clean Cu(111) surface, one impact of a neutral 25 eV H atom, incident along the normal, on a line that passes 0.71 Å from Cu at the top and 1.90 Å from Cu at the top, slab at 0 K, at the moment of the greatest force on the projectile
functional: r2SCAN molecular dynamics
remark: one trajectory, not a mean; leaves out the loss to the electrons, which may be larger
force on the projectile: 68.5 eV/Å
distance from the projectile to the nearest Cu atom: 0.82 Å

bare W(100), one impact of a neutral 25 eV He atom, incident along the normal, on a line that passes 0.70 Å from W at the top and 1.64 Å from W 1.5 Å below the top, slab at 0 K, at the moment of the greatest force on the projectile
functional: r2SCAN molecular dynamics
remark: one trajectory, not a mean
force on the projectile: 69.4 eV/Å
distance from the projectile to the nearest W atom: 1.09 Å
depth of the projectile (below the host's highest atom, negative above it): -0.75 Å
kinetic energy of the projectile: 9.89 eV